Calculated properties

With DFT (r2SCAN), we obtain for a Σ = 13 (510)[001] symmetrical tilt grain boundary decorated with cobalt in face-centred cubic Cu (substituted for Cu, areal solute concentration 1.02 atoms/nm²) a smallest distance between an cobalt atom and any copper atom of 2.58 Å and a Δδn (normal expansion, relative to clean GB) of -0.01 Å.